Computed values

Pd4AgSn, (100) film, about 8 Å thick (on the ordered crystal's own axes), with Ni for the outermost Pd
functional: HSE12
electronic density of states near the Fermi level (within about 0.2 eV): 0.216 states/eV per atom
spin polarization P close to the Fermi level: 20.30 %
largest local spin magnetic moment μ_spin: 0.967 μB

NiAs-type TiSe, Nb incorporated on the Ti sublattice (Nb_{Ti}), site fraction 1/18
functional: r²SCAN+rVV10
substitution energy E_sub: 1.0 eV